r2SCAN meta-GGA gives an In atom (neighbours O at 2.07, 2.11, 2.12, 2.15 and 2.24 Å; nearest metal Zn at 3.02 Å; 4.77 Å from the defect) at an O vacancy (charge +1; the missing O was bonded to 1 In and 3 Ga; nearest metals Ga at 2.0 Å, Ga at 2.3 Å, Ga at 2.4 Å, In at 2.5 Å and Ga at 3.7 Å) in amorphous InGaZnO4 (remark: not checked against measurements; a learned potential made the glass; it may ionize in a larger cell; this method's Ga and In couplings were 30 to 70% too small in two measured radicals; the isotropic part lacks core polarization; this form is never the stable one in HSE06) a ¹¹⁵In isotropic hyperfine coupling constant of 315 MHz, a ¹¹⁵In HFCC (smallest-magnitude principal component) of 312 MHz, a principal value of A(¹¹⁵In) with the second-largest magnitude of 313 MHz and a ¹¹⁵In A-tensor principal value (largest by absolute value) of 319 MHz.